Simulation summary

Task: estimate the MACE-MPA-0 (machine-learned potential) result for Os substituting for Fe (next to 1 Fe, 7 Ru and 6 V) in V2Ru3Fe3 (space group R3m) (1 in 12).
Answer: energy of substitution 0.97 eV

Q: What does GGA-PBEsol give for WMoPt2 (space group P4/mmm)?
A: The N(E) within ~0.4 eV of EF is 0.792 states/eV per atom.

Task: estimate the HSE06 result for Rh8Al (space group I4/mmm, No. 139).
Answer: N(E) within ~0.4 eV of EF 1.034 states/eV per atom

Q: What does optB88-vdW give for CaRhP (space group P2_13, No. 198)?
A: The N(E) within ~0.4 eV of EF is 0.317 states/eV per atom.

Q: What does GGA-PBEsol give for Ni6CuGe (space group P-6m2, No. 187)?
A: The unit-cell parameter a is 4.966 Å and the length of lattice vector c is 4.037 Å.

Q: What does LDA give for the (010) face of ordered In0.5Al0.5P0.25Sb0.75 (space group Cm, No. 8) (t_film = 6.6 Å)?
A: The ionisation energy is 5.15 eV.

Task: estimate the GGA-PBEsol result for the (100) face of Tl2ZnF4 (space group I4/mmm, No. 139) (t_film = 10.3 Å).
Answer: surface energy per unit area 0.30 J/m^2

Task: estimate the MACE-MPA-0 (machine-learned potential) result for Pb2Ti3O8 (space group C2/m, No. 12).
Answer: B0 97 GPa

Q: What does HISS give for CaMgF4 (space group C2/c, No. 15)?
A: The calculated direct band gap is 10.51 eV.

Task: estimate the r2SCAN+rVV10 result for the (101) face of FeCo4 (space group I4/m, No. 87) (t_film = 7.6 Å).
Answer: N(E) within ~0.2 eV of EF 0.785 states/eV per atom, electron spin polarization in an energy window around EF -70.24 % and max. atomic spin moment ms 3.122 Bohr magnetons

Q: What does GGA-PBEsol give for V substituting for Au in L10 AuCu (space group P4/mmm) (1 in 16)?
A: The unit-cell parameter a is 2.812 Å, the length of lattice vector c is 3.575 Å, the mean dopant-site bond length (CN = 12) is 2.689 Å and the volume change per atom is -0.459 %.

Task: estimate the HSE06 result for Ti substituting for Zr in ZrTa2Si2 (space group P4/mbm) (1 in 6) (remark: doubtful: it includes the strain energy of another functional's geometry).
Answer: energy of substitution -0.04 eV

Task: estimate the TPSS result for Ti substituting for Y in YFeAl4 (space group Pmma) (1 in 4) (remark: doubtful: it includes the strain energy of another functional's geometry).
Answer: energy of substitution 1.41 eV

Task: estimate the GGA-PBEsol result for the (100) face of BaHgAsF (space group P4/nmm, No. 129) (t_film = 8.9 Å).
Answer: conduction band minimum below the vacuum level 2.83 eV

Q: What does LDA give for the (110) face of MgCo3Al2 (space group P4/mmm, No. 123) (t_film = 4.0 Å)?
A: The work function is 3.99 eV.

Q: What does r²SCAN give for the (11-20) face of Sr3Ni3Ga4 (space group R3m, No. 160) (t_film = 15.4 Å)?
A: The N(E) within ~0.2 eV of EF is 0.570 states/eV per atom.

Task: estimate the GGA-PBEsol result for the (10-10) surface of ReB2-type RuB2 (space group P63/mmc) (10.0 Å film) (remark: doubtful).
Answer: N(E) within ~0.2 eV of EF 0.364 states/eV per atom

Task: estimate the HSE06 result for Bi substituting for Te (site 3 of 5) in Pb4Sn2STe5 (space group P3m1) (1 in 20) (remark: doubtful: it includes the strain energy of another functional's geometry).
Answer: energy of substitution 1.61 eV

Q: What does rev-vdW-DF2 give for neutral Nb_Mo in Nb6MoSn (space group Pm-3, No. 200) (supercell size: 32 atoms)?
A: The N(E) within ~0.4 eV of EF is 0.769 states/eV per atom.

Q: What does HSE06+D3 give for LiH2N (space group C2/c)?
A: The calculated direct band gap is 4.095 eV and the directional harmonic mean hole mass ⟨1/mh*⟩⁻¹ is 1.229 m₀.

Q: What does r2SCAN+SOC give for Ag substituting for Pt (site 2 of 4) in Pt9Zn2Sn (space group P4/mmm) (1 in 18)?
A: The N(E) within ~0.4 eV of EF is 0.637 states/eV per atom.

Q: What does HISS give for the (11-20) face of CaBi2O6 (space group P-31m, No. 162) (t_film = 8.3 Å)?
A: The calculated direct band gap is 3.049 eV.

Task: estimate the GGA-PBEsol result for PbGeTeO6 (space group P312).
Answer: directional harmonic mean hole mass ⟨1/mh*⟩⁻¹ 0.652 m₀, GH 50.58 GPa, VRH-averaged elastic modulus E 131.6 GPa, elastic stiffness constant C11 240.7 GPa and elastic stiffness constant C12 110.3 GPa

Task: estimate the vdW-DF-cx result for NiBF5 (space group C2/c, No. 15).
Answer: total magnetic moment per cell 8 Bohr magnetons and max. atomic spin moment ms 1.727 Bohr magnetons

Task: estimate the PET-OMat-S (machine-learned potential) result for Fe3Ni5 (space group R3m, No. 160).
Answer: volume 11.1 A^3/atom

Q: What does GGA-PBEsol give for the (0001) face of Sr3MnN3 (space group P6_3/m, No. 176) (t_film = 13.0 Å)?
A: The work function is 2.61 eV.

Task: estimate the MS1 result for a neutral Ir interstitial in BaIrGa2 (space group P63/mmc) (32-atom cell).
Answer: N(E) within ~0.4 eV of EF 0.537 states/eV per atom

Q: What does GGA-PBEsol give for Ga3Bi (space group P6_3/mmc, No. 194) (remark: doubtful)?
A: The N(E) within ~0.2 eV of EF is 0.362 states/eV per atom.

Q: What does HSEsol give for As_Au in L12-ordered Au3Cu (site fraction 1/24) (remark: doubtful)?
A: The N(E) within ~0.4 eV of EF is 0.263 states/eV per atom.

Task: estimate the rev-vdW-DF2 result for Bi_As in zinc-blende AlAs (site fraction 1/27).
Answer: calculated largest gap near EF 1.523 eV and calculated energy gap between occupied and unoccupied states 1.523 eV
As measured, undoped AlAs (F-43m) has a band gap of 2.23 eV.

Q: What does r²SCAN give for BaSn5Te6 (space group C2/m)?
A: The min. internuclear distance is 3.095 Å.

Q: What does r2SCAN+rVV10 give for the (110) surface of Sc4RuAg3 (space group P4/mmm) (11.5 Å film)?
A: The work function is 3.80 eV.